Simulation summary

Formula & Functional & Magnetic moment per atom [μ_B/atom] \\
\hline
chalcocyanite (copper sulphate) & r2SCANh & 0.00 \\